DFT results

MgNi2O3 (space group Immm), at 300 K
functional: r2SCAN+U
κ_L,a: 38 W/(m·K)
lattice thermal conductivity along the b axis: 35 W/(m·K)
lattice part of the thermal conductivity along c: 32 W/(m·K)

BiRe2O6 (space group C2/c)
functional: r2SCAN + spin-orbit coupling
remark: The undoped crystal's own electrons and holes change the coefficient by 10 μV/K or more up to 10²¹ per cm³ at 300 K, up to 10²¹ at 600 K and up to 10²¹ at 900 K, and the second set's often at heavier doping and lower temperature too. Those values, of which some even have their sign reversed, hang on the overlap, and on giving electrons and holes the same relaxation time. r2SCAN can close a real gap. HSE06 gives these bands no gap
Seebeck coefficient at zero doping and T = 300 K: -11 uV/K
Seebeck coefficient at zero doping and T = 600 K: -14 uV/K
Seebeck coefficient at zero doping and T = 900 K: -11 uV/K

BaLaAgTe2Se (space group Cmcm)
functional: r2SCAN+rVV10 and r2SCAN
effective longitudinal optical phonon frequency: 19 meV

TiTeSe4 (space group Imma)
functional: r2SCAN + spin-orbit coupling
remark: The undoped crystal's own electrons and holes change the coefficient by 10 μV/K or more up to 10¹⁸ per cm³ at 300 K, up to 10¹⁹ at 600 K and up to 10²⁰ at 900 K, and the second set's often at heavier doping and lower temperature too. Those values hang on the gap, and on giving electrons and holes the same relaxation time. r2SCAN usually makes a gap too narrow. HSE06 gives these bands a gap of 0.45 eV
intrinsic carrier concentration n_i at room temperature: 2.5e+17 cm⁻³
intrinsic carrier concentration n_i at T = 600 K: 5.1e+18 cm⁻³
intrinsic carrier concentration n_i at T = 900 K: 2.6e+19 cm⁻³

Ba2Mg3Si4 (space group C2/m)
functional: r²SCAN
average vibrational frequency of the barium atoms: 90 cm^-1
average vibrational frequency of the magnesium atoms: 216 cm^-1
average vibrational frequency of the silicon atoms: 235 cm^-1

In2SeS (space group R3m)
functional: HSE06 + spin-orbit coupling
Seebeck coefficient S (undoped, DOS scattering, 300 K): -367 uV/K
Seebeck coefficient S (undoped, DOS scattering, 600 K): -141 uV/K
Seebeck coefficient S (undoped, DOS scattering, 900 K): -58 uV/K

BiAs2S4 (space group P1)
functional: r2SCAN and r2SCAN+rVV10
refractive index for light polarized at θ = 51° from z and φ = 98° from x: 2.883
refractive index for light polarized at θ = 78° from z and φ = −162° from x: 3.092
refractive index for light polarized at θ = 41° from z and φ = −58° from x: 3.278

InHf3F15 (space group R-3c)
functional: r²SCAN
avg. on-site spring constant k of In: 338 N/m
avg. on-site spring constant k of Hf: 435 N/m
avg. on-site spring constant k of F: 141 N/m

Ag5AuF4 (space group Cm)
functional: r²SCAN
longitudinal e_max: 0.15 C/m2
maximum longitudinal piezoelectric strain constant: 5.5 pC/N
maximum shear piezoelectric coefficient d: 9.7 pC/N
magnitude of the hydrostatic piezoelectric strain constant: 0.6 pC/N
largest longitudinal open-circuit electric field per unit uniaxial stress: 52.4 mV m/N
(k_t²)_max: 0.2 %

CsPbF3 (space group R3c)
functional: r²SCAN
vibrational free energy at 50 K: 22 meV atom⁻¹
vibrational free energy at 100 K: 14 meV atom⁻¹
vibrational free energy at 200 K: -15 meV atom⁻¹
vibrational free energy at 298 K: -55 meV atom⁻¹
vibrational free energy at 600 K: -222 meV atom⁻¹
vibrational free energy at 1000 K: -503 meV atom⁻¹

double perovskite Ca2CrSbO6
functional: r2SCAN+U
% change in a per 1% change in cell volume: 0.34
axial strain ε_b (%) at a volume strain of 1%: 0.32
percentage lattice strain Δc/c at 1% volume dilatation: 0.35

KNbS2 (space group P63/mmc)
functional: r²SCAN
valence-band Fröhlich constant: 0.258
polaron binding energy for holes: 5.9 meV
hole polaron effective mass: 0.54 m₀
effective longitudinal optical phonon frequency: 23 meV

Al4(P2S6)3 (space group C2)
functional: r2SCAN and r2SCAN+rVV10
remark: signs depend on the cell's orientation
ionic contribution to the Pockels coefficient r61: 0.24 pm/V
ionic contribution to the Pockels coefficient r12: 0.20 pm/V
ionic contribution to the Pockels coefficient r22: -0.19 pm/V
ionic contribution to the Pockels coefficient r32: 0.20 pm/V
ionic contribution to the Pockels coefficient r43: 0.03 pm/V
ionic contribution to the Pockels coefficient r41: 0.05 pm/V

YNiGe3 (space group Cmmm)
functional: r²SCAN
RMS atomic displacement (Y, a axis, 298 K): 0.076 Å
rms displacement of Y along the b axis at 298 K: 0.077 Å
root mean square atomic displacement (Y, ∥ c, 298 K): 0.074 Å
RMS atomic displacement (Ni, a axis, 298 K): 0.079 Å
rms displacement of Ni along the b axis at 298 K: 0.067 Å
root mean square atomic displacement (Ni, ∥ c, 298 K): 0.081 Å

MoP (space group P-6m2)
functional: r²SCAN
average vibrational frequency of the molybdenum atoms: 224 cm^-1
average vibrational frequency of the phosphorus atoms: 354 cm^-1

K3Ca2RuO6 (space group C2/m), at 300 K
functional: r²SCAN
phonon thermal conductivity (κ_ph): 5.5 W/(m·K)
lattice contribution to thermal conductivity in the isotopically pure limit: 5.6 W/(m·K)
κ_L at 100 nm grain size: 3.8 W/(m·K)
phonon thermal diffusivity: 2.3 mm²/s
constant-volume heat capacity: 2.37 MJ/(m³ K)
anharmonic phonon line width in % of frequency (heat-capacity-weighted average): 1.7